DFT results

LDA + Landauer transport run on Co_Al substitution at the Σ3 (112)[1-10] STGB in CsCl-type RuAl, 1.15 solute atoms per nm² (remark: the same calculation in r2SCAN missed its lab check on pure metals' clean boundaries; what a magnetic solute adds depends strongly on the functional; the functionals differ on the solute's moment; may not be converged; its magnetic state is unsure) finished: additional specific resistance due to the solute = 0.195 fΩ m², specific resistance = 0.813 fΩ m², mean reflection coefficient for electrons = 52.6 %, area-normalized Landauer conductance = 0.6470 ×10¹⁵ S/m²
PBEsol + Landauer transport run on interstitial N at the asymmetric 70° grain boundary (10 -6 -4 1)/(8 -6 -2 -9) in hcp Ru, site ranked 67 of 130 from the most stable by a learned potential, 0.99 solute atoms per nm² (remark: the same calculation in r2SCAN missed its lab check on pure metals' clean boundaries) finished: additional specific resistance due to the solute = 0.060 fΩ m², specific resistance = 0.823 fΩ m², R̄ (incident from (10 -6 -4 1) grain) = 53.6 %, R̄ (incident from (8 -6 -2 -9) grain) = 59.2 %, area-normalized Landauer conductance = 0.6850 ×10¹⁵ S/m²
r²SCAN + Landauer transport run on fcc Rh Σ9 (221)[1-10] symmetrical tilt grain boundary containing F, substituting for Rh, 4.62 solute atoms per nm² (remark: this method missed its lab check on pure metals' clean boundaries; the solute changed the boundary's structure; may not be converged) finished: additional specific resistance due to the solute = 0.177 fΩ m², specific resistance = 0.582 fΩ m², mean reflection coefficient for electrons = 56.8 %, area-normalized Landauer conductance = 0.9761 ×10¹⁵ S/m²
PBEsol + Landauer transport run on N interstitial at the (011) twin boundary of MnP-type NiSi, 3.01 solute atoms per nm² (remark: the same calculation in r2SCAN missed its lab check on pure metals' clean boundaries; the solute changed the boundary's structure; may not be converged) finished: additional specific resistance due to the solute = 0.080 fΩ m², specific resistance = 1.86 fΩ m², mean reflection coefficient for electrons = 51.5 %, area-normalized Landauer conductance = 0.2765 ×10¹⁵ S/m²
PBEsol + SOC + Landauer transport run on Ni at the Σ7 (321)[-111] symmetric tilt grain boundary in bcc W, substituting for W, 5.32 solute atoms per nm² (remark: the same calculation in r2SCAN missed its lab check on pure metals' clean boundaries; the solute changed the boundary's structure; may not be converged) finished: additional specific resistance due to the solute = 0.32 fΩ m², specific resistance = 1.60 fΩ m², mean reflection coefficient for electrons = 55.4 %, area-normalized Landauer conductance = 0.3457 ×10¹⁵ S/m²
r²SCAN + Landauer transport run on Ni solutes at the symmetric Σ11 (113)[1-10] tilt boundary in fcc Cu, substituting for Cu, 3.14 solute atoms per nm² (remark: this method missed its lab check on pure metals' clean boundaries; the solute hardly binds there; the solute's site lies off the boundary plane; may not be converged) finished: additional specific resistance due to the solute = 0.0507 fΩ m², specific resistance = 0.116 fΩ m², mean reflection coefficient for electrons = 11.6 %, area-normalized Landauer conductance = 1.003 ×10¹⁵ S/m²
PBEsol + Landauer transport run on bcc Mo Σ13(510)[001] symmetric tilt GB with N solute, interstitial, 3.95 solute atoms per nm² (remark: the same calculation in r2SCAN missed its lab check on pure metals' clean boundaries; may not be converged) finished: additional specific resistance due to the solute = 0.292 fΩ m², specific resistance = 0.852 fΩ m², mean reflection coefficient for electrons = 52.0 %, area-normalized Landauer conductance = 0.6104 ×10¹⁵ S/m²
PBEsol + SOC + Landauer transport run on S at the Σ3(112)[1-10] symmetric tilt GB in fcc Ir, substituting for Ir, 2.76 solute atoms per nm² (remark: the same calculation in r2SCAN missed its lab check on pure metals' clean boundaries; may not be converged) finished: additional specific resistance due to the solute = 0.117 fΩ m², specific resistance = 0.718 fΩ m², mean reflection coefficient for electrons = 57.7 %, area-normalized Landauer conductance = 0.8037 ×10¹⁵ S/m²
LAK + Landauer transport run on Σ5 (210)[001] symmetric tilt grain boundary of Cu3Au-type Al3Sc with substitutional Sc on Al sites, 2.68 solute atoms per nm² (remark: the same calculation in r2SCAN missed its lab check on pure metals' clean boundaries; may not be converged) finished: additional specific resistance due to the solute = 0.55 fΩ m², specific resistance = 2.11 fΩ m², mean reflection coefficient for electrons = 54.8 %, area-normalized Landauer conductance = 0.2598 ×10¹⁵ S/m²
LDA + Landauer transport run on Co_Al substitution at the Σ3 (111)[1-10] STGB in CsCl-type NiAl, 3.52 solute atoms per nm² (remark: the same calculation in r2SCAN missed its lab check on pure metals' clean boundaries; what a magnetic solute adds depends strongly on the functional; may not be converged) finished: additional specific resistance due to the solute = 0.509 fΩ m², specific resistance = 1.19 fΩ m², mean reflection coefficient for electrons = 56.3 %, area-normalized Landauer conductance = 0.4744 ×10¹⁵ S/m²